| Formula | Space group | Case | Theory | Remark | Result |
|---|---|---|---|---|---|
| tetragonal Pb2VO4 | I4/mmm, no. 139 | - | optB86b-vdW | doubtful: it includes the strain energy of another functional's geometry | energy of formation -1.82 eV/atom |
| orthorhombic Zr2ZnO | Cmcm, no. 63 | - | r²SCAN | - | energy of formation -1.49 eV/atom |
| tetragonal CrPt7 | I4/mmm, no. 139 | +3% uniaxial strain along [001], other dimensions held | PBEsol+DMFT | - | largest lasting moment of a d shell in the paramagnet 3.566 μB; largest instantaneous moment of a d shell 3.797 μB |
| orthorhombic Mn2N | Pbcn, no. 60 | spins ferromagnetic | HSE06 | - | calculated band gap 0.00 eV |
| VTe2 | P-3m1 | - | r2SCAN+rVV10 | - | net moment 0.43 μB/atom |
| AlGaS2Se | Cmc21 | - | rev-vdW-DF2 | - | volume 20.8 Å³/atom |
| rhombohedral Cu2ScInO4 | R-3m, no. 166 | - | r2SCAN+D3(BJ)-ATM | - | volume 13.1 Å³/atom |
| tetragonal ZrMg2Ga | I4/mmm, no. 139 | - | HSE06 | - | energy of formation -0.13 eV/atom |
| monoclinic InSbTe2 | C2/m, no. 12 | - | PBEsol | - | energy of formation -0.08 eV/atom |
| MoPt2Se3Te3 | P3m1 | - | PBEsol+DMFT | - | calculated band gap 0.00 eV |
| Sr2CaMgCu4Sb4 | C2/m | +0.5% biaxial strain in the (001) plane | r²SCAN | - | lattice constant a 18.32 Å; lattice constant b 4.472 Å; lattice constant c 7.711 Å; density 5.682 g/cm³; mean distance to the nearest neighbour 2.785 Å; shortest distance from Mg to its first shell of neighbours 3.065 Å |
| rhombohedral Pb4CdS2Se3 | R-3m, no. 166 | - | MS-PBEl | - | calculated band gap 0.64 eV |
| Mg3CuO4 | Cmmm | - | HISS | - | largest spin moment on one atom 0.799 μB |
| rhombohedral Ca2AuO2Cl | R-3m, no. 166 | -2% biaxial strain in the (0001) plane | r²SCAN | - | volume 18.4 Å³/atom |
| AgCu3Au3 | I4mm | - | EAM (force field) | - | elastic constant C44 61.10 GPa; Poisson's ratio (Hill average) 0.385; longitudinal speed of sound in a polycrystal 3.569 km/s; transverse speed of sound in a polycrystal 1.541 km/s; elastic Debye temperature 210.6 K |
| tetragonal V4Zn4Co | I4/mmm, no. 139 | - | vdW-DF-cx | - | calculated band gap 0.00 eV |